DFT results

With r2SCAN on HSE06 geometries, we obtain for N incorporated on the O sublattice next to Sn incorporated on the Si sublattice (NO–SnSi) in α-quartz silicon(IV) oxide [P3_221] (charge 0, spin 1/2, about C1 symmetry, nucleus: O with 2 Si at 1.61 to 1.62 Å, 2.65 Å from the atom with the most spin) (remark: in a test radical the isotropic part was over 25% off the all-electron value) a ¹⁷O hyperfine coupling (A_xx + A_yy + A_zz)/3 of -5.72 MHz and an axial component of the ¹⁷O hyperfine tensor, (A∥ − A_iso)/2 of -8.74 MHz.